[BEEF-vdW] CsRhTe2 (space group R-3m): electron effective mass m* = 0.22 m_e
[MS-PBEl] CaPbTe2 (space group P4/mmm): electron effective mass m* = 0.13 m_e
[PBEsol] Mg2CdZnO4 (space group Amm2): electron effective mass m* = 0.23 m_e
[PBEsol] CsRb3N6I2 (space group P4): electron effective mass m* = 0.65 m_e
[LDA] CaHgBr2 (space group R-3m): electron effective mass m* = 0.95 m_e
[LDA] TlGaO2Cl2 (space group C2/c): electron effective mass m* = 0.26 m_e
[PBEsol] BeZn4Se5 (space group I-4): electron effective mass m* = 0.12 m_e
[r2SCAN] Pb3ZnS2Te2 (space group R3m): electron effective mass m* = 0.63 m_e